decomposition of surface-bound MoO2I2 to surface-bound MoO2I and iodine adatom on Mo(110)
functional: harmonic transition-state theory on r²SCAN+rVV10//rev-vdW-DF2
remark: the same calculation in rev-vdW-DF2 missed its lab check on barriers; a bond is so stretched that an adsorbate may be little more than its pieces; it probably has a faster way to split
common logarithm of the rate constant of the back reaction in s⁻¹ per site, at 300 °C and unit coverages: 6.5